Computed values

HfNbC2 (P-3m1)
functional: MACE-MPA-0 (machine-learned potential)
remark: without LO-TO splitting
highest-frequency Γ mode without LO–TO splitting: 554 1/cm

Mg3In2 (R-3m)
functional: GGA-PBEsol
remark: without LO-TO splitting
highest-frequency Γ mode without LO–TO splitting: 220 1/cm